Simulation summary

[r2SCAN] amorphous In-Ga-O with In:Ga = 3:1, In atom (bonded to 5 O; 3.91 Å from the defect) at interstitial H (charge +1; as a hydroxyl; nearest metals In at 2.4 Å, In at 2.6 Å, In at 2.6 Å, In at 2.8 Å and In at 2.9 Å) (remark: such values missed their lab check, which had only other elements; a learned potential made the glass): QCC C_Q for In-115 = 259 MHz, electric field gradient asymmetry parameter = 0.68
[HSE06 on r2SCAN geometries] amorphous multicomponent oxide with In, Ga and Zn cations in a mole ratio of 4:1:1, In atom (bonded to 5 O; to 6 O without the defect; 2.43 Å from the defect) at an O vacancy (charge 0; the missing O was bonded to 2 In, 1 Ga and 1 Zn; nearest metals Zn at 1.7 Å, Ga at 1.7 Å, In at 2.4 Å, In at 2.4 Å and Ga at 3.3 Å) (remark: such values missed their lab check, which had only other elements; a learned potential made the glass): QCC C_Q for In-115 = 179 MHz
[HSE06 on r2SCAN geometries] amorphous In2O3, In atom (bonded to 6 O; 3.37 Å from the defect) at interstitial H (charge +1; as a hydroxyl; nearest metals In at 2.5 Å, In at 2.6 Å, In at 2.6 Å, In at 3.0 Å and In at 3.4 Å) (remark: such values missed their lab check, which had only other elements; a learned potential made the glass; the sign means little, as η is near 1): QCC C_Q for In-115 = 132 MHz
[LAK on r2SCAN geometries] amorphous In-Zn-O with In:Zn = 5:1, In atom (bonded to 6 O; 2.99 Å from the defect) at interstitial H (charge -1; as a hydroxyl; nearest metals Zn at 2.4 Å, In at 2.6 Å, In at 2.9 Å, In at 3.0 Å and In at 3.0 Å) (remark: such values missed their lab check, which had only other elements; a learned potential made the glass; the structure isn't a minimum in HSE06; it may ionize in a larger cell; metals trap two of the electrons, and in HSE06 such forms are almost never as stable as charge +1; includes a lasting rearrangement of the glass): QCC C_Q for In-115 = -129 MHz
[r2SCAN] amorphous multicomponent oxide with In, Ga and Zn cations in a mole ratio of 3:1:1, In atom (bonded to 5 O; to 6 O without the defect; 2.50 Å from the defect) at an O vacancy (charge +2; the missing O was bonded to 2 In, 1 Ga and 1 Zn; nearest metals Zn at 2.3 Å, In at 2.5 Å, In at 2.7 Å, Ga at 2.9 Å and In at 3.1 Å) (remark: such values missed their lab check, which had only other elements; a learned potential made the glass): QCC C_Q for In-115 = 267 MHz, electric field gradient asymmetry parameter = 0.88
[LAK on r2SCAN geometries] amorphous multicomponent oxide with In, Ga and Zn cations in a mole ratio of 3:2:1, In atom (bonded to 6 O at 2.12 to 2.19 Å), pristine, quenched model 3 (remark: such values missed their lab check, which had only other elements; a learned potential made the glass; the sign means little, as η is near 1): QCC C_Q for In-115 = 86 MHz
[HSE06 on r2SCAN geometries] amorphous multicomponent oxide with In, Ga and Zn cations in a mole ratio of 1:3:2, In atom (bonded to 4 O; 3.80 Å from the defect) at interstitial H (charge -1; as a hydroxyl; nearest metals Ga at 2.3 Å, Zn at 2.5 Å, Zn at 3.0 Å, In at 3.2 Å and Zn at 3.4 Å) (remark: such values missed their lab check, which had only other elements; a learned potential made the glass; metals trap two of the electrons, and in HSE06 such forms are almost never as stable as charge +1): QCC C_Q for In-115 = -113 MHz
[r2SCAN] amorphous multicomponent oxide with In, Ga and Zn cations in a mole ratio of 2:3:1, In atom (bonded to 6 O; 3.28 Å from the defect) at an O vacancy (charge 0; the missing O was bonded to 1 In, 1 Ga and 2 Zn; nearest metals Ga at 1.3 Å, Zn at 1.8 Å, Zn at 1.9 Å, In at 2.4 Å and In at 3.3 Å) (remark: such values missed their lab check, which had only other elements; a learned potential made the glass): QCC C_Q for In-115 = 87 MHz, electric field gradient asymmetry parameter = 0.42
[HSE06 on r2SCAN geometries] amorphous In-Ga-Zn oxide (In:Ga:Zn = 5:1:6), In atom (with a share of the trapped electrons; neighbours O at 2.25, 2.26, 2.34, 2.34 and 2.43 Å; nearest metal Zn at 2.97 Å; 2.41 Å from the defect) at interstitial H (charge -1; as a hydroxyl; nearest metals Zn at 2.4 Å, In at 2.4 Å, Zn at 2.4 Å, In at 2.5 Å and Zn at 2.9 Å) (remark: such values missed their lab check, which had only other elements; a learned potential made the glass; the structure isn't a minimum in HSE06; it may ionize in a larger cell; metals trap two of the electrons, and in HSE06 such forms are almost never as stable as charge +1): QCC C_Q for In-115 = -180 MHz, electric field gradient asymmetry parameter = 0.22
[r2SCAN] amorphous In-Zn oxide (In:Zn = 1:3), In atom (bonded to 6 O; 3.05 Å from the defect) at interstitial H (charge -1; as a hydroxyl; nearest metals In at 2.4 Å, In at 2.5 Å, Zn at 2.6 Å, Zn at 2.8 Å and In at 3.0 Å) (remark: such values missed their lab check, which had only other elements; a learned potential made the glass; it may ionize in a larger cell; metals trap two of the electrons, and in HSE06 such forms are almost never as stable as charge +1): QCC C_Q for In-115 = 203 MHz, electric field gradient asymmetry parameter = 0.42
[LAK on r2SCAN geometries] amorphous In-Ga-O with In:Ga = 2:1, In atom (bonded to 5 O; to 6 O without the defect; 2.09 Å from the defect) at an O vacancy (charge 0; the missing O was bonded to 2 In and 2 Ga; nearest metals In at 1.8 Å, Ga at 1.8 Å, In at 2.1 Å, Ga at 2.3 Å and Ga at 3.7 Å) (remark: such values missed their lab check, which had only other elements; a learned potential made the glass; the sign means little, as η is near 1): QCC C_Q for In-115 = 250 MHz
[r2SCAN] amorphous In-Ga-O with In:Ga = 1:2, In atom (bonded to 5 O and 1 H; to 6 O without the defect; 1.99 Å from the defect) at an O vacancy holding one H (charge -1; as H on metal; the missing O was bonded to 3 In and 1 Ga; nearest metals Ga at 1.8 Å, In at 2.2 Å, In at 2.4 Å, In at 2.7 Å and Ga at 2.8 Å) (remark: such values missed their lab check, which had only other elements; a learned potential made the glass; metals trap two of the electrons, and in HSE06 such forms are almost never as stable as charge +1; includes a lasting rearrangement of the glass): QCC C_Q for In-115 = 187 MHz, electric field gradient asymmetry parameter = 0.47
[LAK on r2SCAN geometries] amorphous multicomponent oxide with In, Ga and Zn cations in a mole ratio of 1:1:2, In atom (bonded to 5 O; 2.96 Å from the defect) at an O vacancy with one H 3.1 Å away (charge -1; as H on metal; the missing O was bonded to 2 Ga and 1 Zn; the metals nearest to the vacant site are In at 1.8 Å, Zn at 2.1 Å, Ga at 2.7 Å, In at 3.0 Å and Ga at 3.1 Å) (remark: such values missed their lab check, which had only other elements; a learned potential made the glass; it may ionize in a larger cell; metals trap two of the electrons, and in HSE06 such forms are almost never as stable as charge +1; the sign means little, as η is near 1): QCC C_Q for In-115 = -234 MHz
[r2SCAN with semicore states] amorphous multicomponent oxide with In, Ga and Zn cations in a mole ratio of 5:1:3, In atom (bonded to 5 O at 2.07 to 2.17 Å), pristine, quenched model 6 (remark: such values missed their lab check, which had only other elements; a learned potential made the glass): QCC C_Q for In-115 = -222 MHz
[LAK on r2SCAN geometries] amorphous multicomponent oxide with In, Ga and Zn cations in a mole ratio of 4:2:3, In atom (bonded to 6 O; 3.69 Å from the defect) at an O vacancy with one H 3.7 Å away (charge -1; as H on metal; the missing O was bonded to 1 In, 1 Ga and 2 Zn; the metals nearest to the vacant site are Zn at 1.6 Å, In at 2.0 Å, In at 2.2 Å, Zn at 2.3 Å and Ga at 3.0 Å) (remark: such values missed their lab check, which had only other elements; a learned potential made the glass; it may ionize in a larger cell; metals trap two of the electrons, and in HSE06 such forms are almost never as stable as charge +1; the sign means little, as η is near 1): QCC C_Q for In-115 = 102 MHz
[HSE06 on r2SCAN geometries] amorphous In-Zn-O with In:Zn = 2:1, In atom (bonded to 4 O and 1 H; to 5 O without the defect; 1.85 Å from the defect) at interstitial H (charge -1; as H on metal; nearest metals Zn at 1.7 Å, In at 1.9 Å, Zn at 2.8 Å, Zn at 3.0 Å and Zn at 3.4 Å) (remark: such values missed their lab check, which had only other elements; a learned potential made the glass; usually not the lowest form at this charge; includes a lasting rearrangement of the glass): QCC C_Q for In-115 = 208 MHz
[HSE06 on r2SCAN geometries] glassy InGaZnO4, In atom (neighbours O at 2.06, 2.07, 2.16 and 2.21 Å; H at 1.84 Å; nearest metal In at 3.24 Å; 1.84 Å from the defect) at an O vacancy holding two H (charge 0; as one H on metal and a hydroxyl; the missing O was bonded to 3 In; nearest metals In at 2.0 Å, In at 2.2 Å, In at 2.3 Å, Zn at 3.0 Å and In at 3.2 Å) (remark: such values missed their lab check, which had only other elements; a learned potential made the glass; includes a lasting rearrangement of the glass; the sign means little, as η is near 1): QCC C_Q for In-115 = -81 MHz, electric field gradient asymmetry parameter = 0.97
[LAK on r2SCAN geometries] amorphous In-Ga-Zn oxide (In:Ga:Zn = 3:1:2), In atom (bonded to 5 O and 1 H; to 6 O without the defect; 2.00 Å from the defect) at an O vacancy with one H 4.4 Å away (charge -1; as H on metal; the missing O was bonded to 3 In; the metals nearest to the vacant site are In at 1.5 Å, In at 2.2 Å, Ga at 2.5 Å, In at 2.7 Å and In at 3.5 Å) (remark: such values missed their lab check, which had only other elements; a learned potential made the glass; it may ionize in a larger cell; metals trap two of the electrons, and in HSE06 such forms are almost never as stable as charge +1; includes a lasting rearrangement of the glass): QCC C_Q for In-115 = 144 MHz
[r2SCAN] amorphous In-Ga-O with In:Ga = 1:1, In atom (with a share of the trapped electrons; neighbours O at 2.15, 2.17, 2.18 and 2.23 Å; nearest metal In at 2.96 Å; 3.28 Å from the defect) at interstitial H (charge -1; as a hydroxyl; nearest metals Ga at 2.4 Å, In at 2.5 Å, In at 2.6 Å, Ga at 3.1 Å and In at 3.2 Å) (remark: such values missed their lab check, which had only other elements; a learned potential made the glass; metals trap two of the electrons, and in HSE06 such forms are almost never as stable as charge +1; includes a lasting rearrangement of the glass): QCC C_Q for In-115 = 184 MHz, electric field gradient asymmetry parameter = 0.28
[LAK on r2SCAN geometries] amorphous In-Zn-O with In:Zn = 1:2, In atom (bonded to 6 O; to 5 O without the defect; 3.58 Å from the defect) at interstitial H (charge -1; as a hydroxyl; nearest metals In at 2.4 Å, Zn at 2.5 Å, Zn at 2.5 Å, In at 2.6 Å and Zn at 3.4 Å) (remark: such values missed their lab check, which had only other elements; a learned potential made the glass; it may ionize in a larger cell; metals trap two of the electrons, and in HSE06 such forms are almost never as stable as charge +1): QCC C_Q for In-115 = -297 MHz
[r2SCAN] amorphous multicomponent oxide with In, Ga and Zn cations in a mole ratio of 2:1:3, In atom (bonded to 5 O; to 6 O without the defect; 2.56 Å from the defect) at an O vacancy holding two H (charge +2; as one H on metal and a hydroxyl; the missing O was bonded to 3 In and 1 Zn; nearest metals In at 2.1 Å, In at 2.1 Å, Zn at 2.5 Å, In at 2.6 Å and Zn at 3.2 Å) (remark: such values missed their lab check, which had only other elements; a learned potential made the glass): QCC C_Q for In-115 = -272 MHz, electric field gradient asymmetry parameter = 0.64
[r2SCAN] amorphous In-Ga-Zn oxide (In:Ga:Zn = 1:3:6), In atom (bonded to 6 O; to 5 O without the defect; 2.98 Å from the defect) at interstitial H (charge -1; as a hydroxyl; nearest metals Zn at 2.3 Å, Zn at 2.4 Å, Ga at 2.6 Å, Zn at 2.6 Å and In at 3.0 Å) (remark: such values missed their lab check, which had only other elements; a learned potential made the glass; metals trap two of the electrons, and in HSE06 such forms are almost never as stable as charge +1; includes a lasting rearrangement of the glass; the sign means little, as η is near 1): QCC C_Q for In-115 = 258 MHz, electric field gradient asymmetry parameter = 0.99
[LAK on r2SCAN geometries] amorphous multicomponent oxide with In, Ga and Zn cations in a mole ratio of 10:1:1, In atom (bonded to 6 O at 2.08 to 2.35 Å), pristine, quenched model 6 (remark: such values missed their lab check, which had only other elements; a learned potential made the glass; the sign means little, as η is near 1): QCC C_Q for In-115 = -210 MHz
[HSE06 on r2SCAN geometries] amorphous multicomponent oxide with In, Ga and Zn cations in a mole ratio of 1:4:1, In atom (bonded to 5 O; 3.63 Å from the defect) at interstitial H (charge +1; as a hydroxyl; nearest metals Ga at 2.3 Å, In at 2.8 Å, Ga at 3.0 Å, Zn at 3.1 Å and Ga at 3.2 Å) (remark: such values missed their lab check, which had only other elements; a learned potential made the glass; includes a lasting rearrangement of the glass): QCC C_Q for In-115 = -106 MHz